Calculated properties

With DFT (r2SCAN), we obtain for an O atom (bonded to 3 Ga; 2.98 Å from the defect) at interstitial H (charge -1; as a hydroxyl; nearest metals Ga at 2.4 Å, Ga at 2.7 Å, In at 2.7 Å, Ga at 2.8 Å and In at 3.2 Å) in a-In-Ga-O (cation ratio In:Ga = 1:5) (remark: such values missed their lab check; a learned potential made the glass; it may ionize in a larger cell; metals trap two of the electrons, and in HSE06 such forms are almost never as stable as charge +1) a ¹⁷O quadrupolar coupling constant C_Q of 4.27 MHz and an electric-field-gradient (EFG) asymmetry η of 0.66.
Calculations on an O atom (bonded to 1 In and 3 Zn; 2.74 Å from the defect) at an O vacancy holding one H (charge +1; as H on metal; the missing O was bonded to 1 In and 2 Zn; nearest metals Zn at 1.9 Å, In at 1.9 Å, Zn at 2.4 Å, In at 3.4 Å and In at 3.5 Å) in a-In-Zn-O (cation ratio In:Zn = 2:1) with LAK on r2SCAN geometries (remark: such values missed their lab check; a learned potential made the glass) yield a ¹⁷O quadrupolar coupling constant C_Q of 3.72 MHz.